First-principles data

cobalt at the Σ3 (112)[11̄0] symmetric tilt grain boundary in fcc iridium, solute at the Ir site with the most free volume, 1 atom per 0.72 nm² by r2SCAN (remark: this method missed its lab check) → impurity segregation energy with respect to the substitutional position in bulk Ir (negative = attractive) 0.14 eV